{"formula": "Li2PdAl", "sg": "F-43m", "xc": "GGA-PBEsol", "minimum optical phonon frequency ω_min at the Γ point (imaginary modes negative) [1/cm]": 204.8}
{"formula": "WSSe", "sg": "P-6m2", "xc": "PBE+D3(BJ)", "minimum optical phonon frequency ω_min at the Γ point (imaginary modes negative) [1/cm]": 19.54}
{"formula": "2H-GaSb", "case": "under biaxial strain of -2% in the (10-10) plane", "xc": "PET-OMAD-S (machine-learned potential)", "minimum optical phonon frequency ω_min at the Γ point (imaginary modes negative) [1/cm]": 36.44}
{"formula": "hexagonal Na3Bi", "sg": "P63/mmc", "xc": "MACE-MPA-0 (machine-learned potential)", "minimum optical phonon frequency ω_min at the Γ point (imaginary modes negative) [1/cm]": 33.70}
{"formula": "MgZnSe2", "sg": "P63mc", "case": "under biaxial strain of +1.2% in the (0001) plane", "xc": "GGA-PBE", "minimum optical phonon frequency ω_min at the Γ point (imaginary modes negative) [1/cm]": 34.01}
{"formula": "ScNbO4", "sg": "P-4m2", "xc": "MACE-MPA-0 (machine-learned potential)", "minimum optical phonon frequency ω_min at the Γ point (imaginary modes negative) [1/cm]": -130.4}
{"formula": "CdZnO2", "sg": "P-4m2", "xc": "GGA-PBE", "minimum optical phonon frequency ω_min at the Γ point (imaginary modes negative) [1/cm]": 100.2}
{"formula": "Al4AsSb3", "sg": "R3m", "xc": "GGA-PBEsol", "minimum optical phonon frequency ω_min at the Γ point (imaginary modes negative) [1/cm]": 41.81}